Crystal; Theory; Remark; Result
TaC(100)/Ca(100) interface; r2SCAN+rVV10; -; "separation work 1.42 J m⁻²; shortest interatomic distance across the interface 2.54 Å; CPD 0.699 eV"
LiF(100)/AlInP2(001) [zincblende (100)] interface; r2SCAN+rVV10; -; "separation work 0.399 J m⁻²; shortest interatomic distance across the interface 2.38 Å; dipole-induced potential shift at the interface -1.09 eV"
Cu3Sn(001)/AlN(10-10) interface, lattice match 2; r2SCAN+rVV10; this method failed a lab check: work of separation; separation work 1.46 J m⁻²
P42/mnm TiO2(110) on P3121 Te(10-10), fit 2; r2SCAN+rVV10; -; "separation work 0.247 J m⁻²; shortest interatomic distance across the interface 2.97 Å; dipole-induced potential shift at the interface 0.342 eV"
CoAl(100)/ScF3(100) interface, lattice match 3; r2SCAN+rVV10; this method failed a lab check: work of separation; separation work 1.23 J m⁻²
ThO2(110)/SrTiO3(110) interface; r2SCAN+rVV10; -; "separation work 1.24 J m⁻²; shortest interatomic distance across the interface 2.40 Å; dipole-induced potential shift at the interface -0.755 eV"
KF(100)/MnS(100) interface; r2SCAN+rVV10; -; "separation work 0.533 J m⁻²; shortest interatomic distance across the interface 2.20 Å; dipole-induced potential shift at the interface -3.13 eV"
KSmS2(10-14)/Cu2HgSiTe4(110) interface; r2SCAN+rVV10; -; "separation work 0.460 J m⁻²; shortest interatomic distance across the interface 2.21 Å; dipole-induced potential shift at the interface -1.15 eV"
SnO2(100)/KNbO3(010) interface; r2SCAN+rVV10; -; "separation work 1.44 J m⁻²; shortest interatomic distance across the interface 2.01 Å; dipole-induced potential shift at the interface 1.28 eV"
I41/a SrWO4(001) on I41/a SrZnF4(001); r2SCAN+rVV10; -; "separation work 1.37 J m⁻²; shortest interatomic distance across the interface 2.48 Å; dipole-induced potential shift at the interface 0.0189 eV"
R-3c AlF3(01-12) on Fm-3m HfO2(110); r2SCAN+rVV10; -; "separation work 0.589 J m⁻²; shortest interatomic distance across the interface 2.19 Å; dipole-induced potential shift at the interface -0.789 eV"
CsN3(112)/ScTaO4(110) interface; r2SCAN+rVV10; -; "separation work 0.583 J m⁻²; shortest interatomic distance across the interface 2.19 Å; dipole-induced potential shift at the interface -2.01 eV"
Ir(111)/AgAlSe2(101) interface; r2SCAN+rVV10; this method failed a lab check: work of separation; separation work 1.56 J m⁻²
ε-GaSe(0001)/Bi2Te2S(0001) interface; r2SCAN+rVV10; -; "separation work 0.220 J m⁻²; shortest interatomic distance across the interface 3.74 Å; dipole-induced potential shift at the interface -0.0201 eV"
ZnSb2O6(101)/rhombohedral Al2O3(01-12) interface; r2SCAN+rVV10; -; "separation work 1.54 J m⁻²; shortest interatomic distance across the interface 1.78 Å; dipole-induced potential shift at the interface 0.978 eV"
NiAl(110)/tetragonal GeO2(100) interface, lattice match 2; r2SCAN+rVV10; this method failed a lab check: work of separation; separation work 1.09 J m⁻²